Calculated properties

When SiH4 adsorbed on fluorinated α-Al2O3(0001), with 15.3 bridging F per nm² (coverage 0.73 per nm², intact) is calculated with rev-vdW-DF2//r²SCAN+rVV10 (remark: not checked against measurements), the binding energy to the surface (negative if bound) is -0.16 eV.
When gaseous NbI (name: niobium monoiodide) is calculated with r²SCAN-D4//ωB97X-D3(BJ) (remark: not checked against measurements; a ground state's spin is unsure; probably a little low, as the bonds to iodine come out too short), the vertical electron detachment energy of the anion is 1.43 eV.
We ran ωB97M-V/SMD//B3LYP-D4 on the aqueous cleavage of the Si-O bond of Si(OH)2F-OSi(OH)3 (a cluster model of SiO2) by water (helped by acetic acid) (3 further explicit waters, etchant at 1 mol/L, an alternative to the lowest path found, associative path) (remark: this method missed its lab check) and found that its ΔG‡(25 °C, largest rise from reactants or any earlier minimum) is 63.1 kJ/mol.
We ran CCSD(T)//ωB97X-D3(BJ) on the gas-phase dissociative electron attachment e⁻ + Cp → C5H4 (SMILES [C]1C=CC=C1) + H⁻ (parent molecule: cyclopentadienyl radical) (remark: not checked against measurements) and found that its 0 K thermochemical threshold energy is 4.09 eV.
When carbon substituting for sulfur in a free-standing black-phosphorus-like puckered SnS monolayer is calculated with dielectric-dependent range-separated hybrid r²SCAN (remark: a further charge may be stable), the ground-state charge for electron chemical potential at midgap is 0.00 e, the stable charge state, max. is 2 e and the minimum stable defect charge q_min is -2 e.
We ran DFT (LDA) on (Zn, Ti)-codoped w-AlN with Zn on 16.7% and Ti on 16.7% of cation sites ((0001) film at -1% biaxial strain, one quasi-random Al32Zn8Ti8N48 cell) (remark: the same calculation in r2SCAN+rVV10 missed its lab check) and found that its thickness-extensional coupling factor squared, k_t² is 6.2 %.
When the reaction Mo((CH3)3CN)2(N(CH3)2)2* → Mo((CH3)3CN)(N(CH3)2)2* + (CH3)3CN* on Mo(111) is calculated with RPBE//rev-vdW-DF2, the reaction barrier measured from the adsorbed reactant is 0.02 eV and the apparent activation energy relative to the gas-phase reactant is -0.33 eV.
When the Co interstitial in sphalerite zinc telluride (with the pure elements as reservoirs) is calculated with DFT-HSE06 (remark: a lower state may be missing; a hybrid suits this metal reservoir poorly; not checked against measurements), the midgap formation energy is 1.18 eV, the energetically most favorable charge state, Fermi level halfway between VBM and CBM is 1 e, the ΔE_f(q = +1) with the Fermi energy at the VBM is 0.02 eV, the ΔE_f(q = 0) with the Fermi energy at the VBM is 2.26 eV and the ΔE_f(q = -1) with the Fermi energy at the VBM is 4.50 eV.
We ran rev-vdW-DF2 on the reaction Si(CH3)3(N(CH3)2)* → Si(CH3)2(N(CH3)2)* + CH3* on W(110) and found that its Si–C distance in the transition state, breaking bond is 2.00 Å, its magnitude of the TS imaginary frequency with the slab atoms held fixed is 112 cm^-1, its total net Bader charge of the adsorbed species in the TS geometry is -0.39 e and its zero-point energy correction to the forward activation energy is -0.05 eV.
When interstitial O at the coincidence interface of NiAl(110) with bcc Ta(110) (one solute atom per 0.70 nm², matched at 2:3 surface cells, rotated by 0°, Ta strained by 0.1% and 0.1%) is calculated with DFT-PBEsol (remark: the same calculation in r2SCAN missed its lab check; an idealized interface, with no sites tried inside the Ta; the conductor would break within itself first), the Rice-Wang change in work of separation per solute atom, solute on the NiAl fracture surface (negative if embrittling) is 1.18 eV.
When the gas-phase dissociative ionization e⁻ + nBuSH → nPr⁺ (rearranged) + CH2SH + 2 e⁻ (parent molecule: 1-butanethiol) is calculated with r²SCAN-D4//ωB97X-D3(BJ) (remark: not checked against measurements), the 0 K thermochemical threshold energy is 10.34 eV.
When the reaction GeCl4(g) → GeCl3* + Cl* (dissociative adsorption; the two halves go to facing atoms of two dimer rows) at whichever two nearby dimer atoms give the lowest path (bare Ge and bare Ge) on unpassivated, adsorbate-free Ge(001) surface, 2×1 (2.56 nm² cell) is calculated with r²SCAN+rVV10, the TS distance between the two Ge atoms that become bonded is 3.15 Å, the transition-state interatomic distance of the Cl–Ge bond made in the reaction is 3.19 Å, the transition-state interatomic distance of the Ge–Cl bond broken in the reaction is 2.17 Å and the lower bound on ν‡ (imaginary mode, absolute value) is 63 cm^-1.
We ran LAK on L12 trinickel silicide (remark: not checked against measurements) and found that its ballistic-limit conductance per cross-sectional area, current crossing the (001) plane is 0.313 ×10¹⁵ S/m², its ballistic-limit conductance per cross-sectional area, current crossing the (110) plane is 0.348 ×10¹⁵ S/m², its ballistic-limit conductance per cross-sectional area, current crossing the (111) plane is 0.351 ×10¹⁵ S/m² and its direction-averaged specific Sharvin conductance is 0.342 ×10¹⁵ S/m².
When the gas-phase ligand exchange In(CH3)3 + AlH3 → InH(CH3)2 + AlH2(CH3) is calculated with CCSD(T)//ωB97X-D3(BJ) (remark: not checked against measurements), the heat of reaction ΔH at 298 K is -18.5 kJ/mol.
When the reaction C11H19O2* + H2O → Hthd + OH* at a full inhibitor layer of 2,2,6,6-tetramethyl-3,5-heptanedione (enol) (bound by Hthd + OH* → C11H19O2* + H2O; 1.4 per nm²) on amorphous SiO₂ with 4.1 OH/nm² (1.45 nm² cell, gas at 10 Pa) is calculated with transition-state theory on rev-vdW-DF2//r²SCAN+rVV10 (remark: r2SCAN+rVV10 missed its lab check on layers' densities and losses; one patch of a glass that a learned potential made; the reference surface relaxed to a lower form; the slab has a lower form), the E_a(from adsorbed state, 250 °C) in the Arrhenius rate law is 1.06 eV, the log10 of the rate constant from the adsorbed state in s⁻¹ at 250 °C is 1.0, the common logarithm of the rate coefficient for the reverse process (per second) at 250 °C is 2.4 and the log10 of the probability of reaction per gas-surface collision at 250 °C is -11.6.
We ran PBEsol on r²SCAN geometries on the recoil ejection of SiF from the surface of Si(111), with one H on each top Si atom, then modified (H replaced by F: 7.8 per nm²) (kick along the outward normal to the group SiF as a whole, which has 3 Si-Si bonds to the surface and whose Si lies 1.61 Å below the highest atom, 1.15 nm² cell at 0 K) (remark: the same calculation in r2SCAN missed its lab check on differences between elements' cohesive energies) and found that its energy to remove a neutral SiF fragment to infinity without any relaxation is 5.89 eV.
When the reaction RuCpEt(CO)2 → Ru(C5H5)Et(CO)* + CO (RuCpEt(CO)2 = dicarbonyl(cyclopentadienyl)(ethyl)ruthenium) at a full inhibitor layer of acetic acid (bound by AcOH + NH2* → C2H3O2* + NH3; 4.3 per nm²) on amorphous Si3N4 with 4.3 NH2 and 4.3 NH per nm² (1.16 nm² cell) is calculated with ωB97M-V//r²SCAN+rVV10 (remark: not checked against measurements; its edge-sharing tetrahedra may be unusually reactive; one patch of a glass that a learned potential made; the slab has a lower form), the ΔE, separated reactants → adsorbed products is 1.66 eV and the reaction energy between isolated reactants and isolated products is 1.70 eV.
We ran RPBE on Cu on Al's site in Ru2Al3 in I4/mmm (the 4e Al site) (remark: not checked against measurements) and found that its formation energy relative to the most stable Cu site in the extreme Ru-rich limit, where a native defect has zero formation energy is 0.00 eV, its formation energy relative to the most stable Cu site in the extreme Al-rich limit, where a native defect has zero formation energy is 1.90 eV and its formation energy above that of the most favorable Cu site, for chemical potentials at the middle of their allowed range is 0.17 eV.
We ran LDA on rescaled PBEsol geometries on the non-close-packed step running along [11-2] on the (111) surface of scandium trialuminide (Al₃Sc) (L12 structure, unreconstructed, one layer high, from the vicinal (243) surface with terraces 8.6 Å wide, lowest-energy edge termination in PBEsol at midway chemical potentials, whose least coordinated atom is Sc with 6 neighbours, with 0.33 more Sc atoms per period than the crystal and its terraces would have) (remark: such dipoles came out smaller than the few measured ones) and found that its electric dipole moment of one repeat length of step (positive for work function change ΔΦ < 0) is 1.354 D.
We ran PBE0-D3(BJ)//ωB97X-D3(BJ) on the gas-phase dissociative ionization e⁻ + Si(vinyl)F3 → SiF3⁺ + C2H3 + 2 e⁻ (remark: not checked against measurements) and found that its 0 K thermochemical threshold energy is 13.70 eV.
We ran PBEsol + non-self-consistent spin-orbit coupling on rescaled r²SCAN geometries on a freestanding 1.12 nm (10-10) film of molybdenum phosphide (MoP) in P-6m2 (8 atomic layers, unlike faces with the top one P-terminated, with 9.7 H atoms/nm² adsorbed in an ordered layer on the top face, 300 K, current along [1-210]) (remark: not checked against measurements) and found that its width-normalized ballistic conductance is 7.43 G₀/nm, its ballistic Landauer conductance per cross-sectional area G/A is 0.517 ×10¹⁵ S/m², its per-area ballistic conductance ratio (G/A)/(G/A)_bulk is 0.824, its relative conductivity σ/σ_bulk (constant-τ approximation, same τ for both) is 0.571 and its ballistic conductance normalised by that of the bare film for the same transport direction is 0.926.
When gaseous HfCl4(SMe2)⁻ (doublet, anion of: tetrachloro(dimethyl sulfide)hafnium) is calculated with ωB97X-D3(BJ), the largest Cl–Hf–S bond angle is 161 °.
When a single gas-phase pair of neutral B and Fe atoms (lowest electronic state found, head-on collision, by centre-of-mass energy) is calculated with scalar-relativistic PBE0 (remark: not checked against measurements), the r_min at 1 eV is 1.289 Å, the r_min at 3 eV is 1.209 Å, the r_min at 10 eV is 1.057 Å, the r_min at 30 eV is 0.881 Å, the r_min at 100 eV is 0.676 Å and the r_min at 300 eV is 0.4957 Å.
When the gas-phase abstraction Ir(EtCp)(chd) + CH3 → Ir(cyclo[C(CHCH3)CHCHCHCH])(chd) + CH4 (chd: 1,3-cyclohexadiene) is calculated with PBE0-D3(BJ)//ωB97X-D3(BJ) (remark: the same calculation in ωB97M-V missed its lab check on activation energies), the enthalpic barrier at 298 K from infinitely separated reactants along the doublet reaction path is 22.6 kJ/mol.